DFT results

We ran HSE06 on r²SCAN geometries on an O atom (bonded to 4 Zn; 3.61 Å from the defect) at interstitial H (charge -1; as a hydroxyl; nearest metals Zn at 2.4 Å, Zn at 2.6 Å, Zn at 2.7 Å, Zn at 2.7 Å and Zn at 2.7 Å) in a-GaZnO (Ga:Zn = 1:5) (remark: such values missed their lab check; a learned potential made the glass; metals trap two of the electrons, and in HSE06 such forms are almost never as stable as charge +1; includes a lasting rearrangement of the glass) and found that its ¹⁷O quadrupole coupling C_Q (eQV_zz/h) is 2.00 MHz.

We ran r2SCAN on an O atom (bonded to 3 In at 2.06 to 2.13 Å) in amorphous 3:2:1 indium-gallium-zinc oxide (defect-free quenched configuration #8) (remark: such values missed their lab check; a learned potential made the glass) and found that its ¹⁷O quadrupole coupling C_Q (eQV_zz/h) is 4.53 MHz and its EFG tensor asymmetry is 0.70.

When an O atom (bonded to 3 Ga at 1.83 to 2.00 Å) in amorphous Ga2O3 (defect-free quenched configuration #8) is calculated with HSE06 on r²SCAN geometries (remark: such values missed their lab check; a learned potential made the glass), the ¹⁷O quadrupole coupling C_Q (eQV_zz/h) is 5.72 MHz.

When an O atom (neighbours Ga at 1.84 Å (which has 4 O), Ga at 1.89 Å (3 O), In at 2.48 Å (6 O); 2.78 Å from the defect) at interstitial H (charge -1; as H on metal; nearest metals Ga at 1.6 Å, Ga at 2.9 Å, In at 3.4 Å, In at 3.4 Å and Ga at 3.5 Å) in a-InGaO (In:Ga = 1:5) is calculated with r2SCAN (remark: such values missed their lab check; a learned potential made the glass; usually not the lowest form at this charge), the ¹⁷O quadrupole coupling C_Q (eQV_zz/h) is 5.25 MHz and the EFG tensor asymmetry is 0.36.

We ran HSE06 on r²SCAN geometries on an O atom (bonded to 4 Zn; 2.67 Å from the defect) at interstitial H (charge -1; as a hydroxyl; nearest metals Zn at 2.4 Å, Zn at 2.4 Å, Zn at 2.4 Å, Zn at 2.6 Å and Zn at 2.7 Å) in a-InZnO (In:Zn = 1:5) (remark: such values missed their lab check; a learned potential made the glass; metals trap two of the electrons, and in HSE06 such forms are almost never as stable as charge +1; includes a lasting rearrangement of the glass) and found that its ¹⁷O quadrupole coupling C_Q (eQV_zz/h) is 0.89 MHz.

We ran HSE06 on r²SCAN geometries on an O atom (bonded to 2 Ga and 1 Zn; 2.62 Å from the defect) at interstitial H (charge -1; as H on metal; nearest metals Ga at 1.5 Å, Ga at 2.7 Å, Ga at 2.8 Å, Ga at 3.2 Å and Zn at 3.3 Å) in low-density a-InGaZnO4 (ρ = 5.53 g/cm³) (remark: such values missed their lab check; a learned potential made the glass; usually not the lowest form at this charge; includes a lasting rearrangement of the glass) and found that its ¹⁷O quadrupole coupling C_Q (eQV_zz/h) is -5.16 MHz.

We ran LAK on r²SCAN geometries on an O atom (bonded to 4 In; 3.82 Å from the defect) at interstitial H (charge -1; as a hydroxyl; nearest metals In at 2.5 Å, In at 2.5 Å, In at 2.6 Å, In at 2.8 Å and In at 3.2 Å) in a-InGaO (In:Ga = 3:1) (remark: such values missed their lab check; a learned potential made the glass; metals trap two of the electrons, and in HSE06 such forms are almost never as stable as charge +1; includes a lasting rearrangement of the glass) and found that its ¹⁷O quadrupole coupling C_Q (eQV_zz/h) is -3.27 MHz.

When an O atom (bonded to 2 Ga and 1 Zn; to 2 Ga and 2 Zn without the defect; 3.43 Å from the defect) at an O vacancy (charge +2; the missing O was bonded to 2 Ga and 1 Zn; nearest metals Zn at 2.1 Å, Ga at 2.1 Å, Ga at 2.5 Å, Ga at 3.1 Å and Ga at 3.7 Å) in amorphous Ga-Zn oxide (Ga:Zn = 1:1) is calculated with r2SCAN (remark: such values missed their lab check; a learned potential made the glass; includes a lasting rearrangement of the glass; the sign means little, as η is near 1), the ¹⁷O quadrupole coupling C_Q (eQV_zz/h) is 3.94 MHz and the EFG tensor asymmetry is 0.91.

When an O atom (bonded to 3 In at 2.09 to 2.16 Å) in amorphous In-Ga oxide (In:Ga = 2:1) (defect-free, quenched sample 3) is calculated with HSE06 on r²SCAN geometries (remark: such values missed their lab check; a learned potential made the glass), the ¹⁷O quadrupole coupling C_Q (eQV_zz/h) is 4.96 MHz.

When an O atom (neighbours Ga at 1.81 Å (which has 4 O), In at 2.08 Å (5 O), In at 2.26 Å (5 O); 2.54 Å from the defect) at an O vacancy (charge 0; the missing O was bonded to 2 In and 1 Ga; nearest metals Ga at 1.5 Å, In at 1.8 Å, In at 2.3 Å, Ga at 3.4 Å and Ga at 3.4 Å) in a-InGaO (In:Ga = 1:2) is calculated with HSE06 on r²SCAN geometries (remark: such values missed their lab check; a learned potential made the glass), the ¹⁷O quadrupole coupling C_Q (eQV_zz/h) is 6.39 MHz and the EFG tensor asymmetry is 0.40.

We ran HSE06 on r²SCAN geometries on an O atom (bonded to 1 Ga and 3 Zn at 1.87 to 2.18 Å) (the lower in coupling of 2 such) in a-GaZnO (Ga:Zn = 1:2) (defect-free quenched configuration #4) (remark: such values missed their lab check; a learned potential made the glass) and found that its ¹⁷O quadrupole coupling C_Q (eQV_zz/h) is -2.57 MHz.

We ran HSE06 on r²SCAN geometries on an O atom (of a hydroxyl; neighbours In at 2.20 Å (which has 5 O), In at 2.27 Å (4 O), In at 2.27 Å (6 O); H at 1.028 Å; 1.03 Å from the defect) at interstitial H (charge -1; as a hydroxyl; nearest metals In at 2.5 Å, In at 2.6 Å, In at 2.8 Å, In at 2.9 Å and In at 3.3 Å) in amorphous In2O3 (remark: such values missed their lab check; a learned potential made the glass; it may ionize in a larger cell; metals trap two of the electrons, and in HSE06 such forms are almost never as stable as charge +1) and found that its ¹⁷O quadrupole coupling C_Q (eQV_zz/h) is -3.88 MHz and its EFG tensor asymmetry is 0.80.